Simulation summary

Formula  Space group  Method  Atomic volume [A^3/atom]
tetragonal CaNd2Te4  I-42d  r2SCAN+rVV10  30.9
Mn2NbS6  C2/m  r2SCAN meta-GGA  19.9
tetragonal ScMn2Al5  I4/mmm  DFT (PBEsol)  14.8
6H-caesium manganese fluoride  -  r2SCAN+U  17.0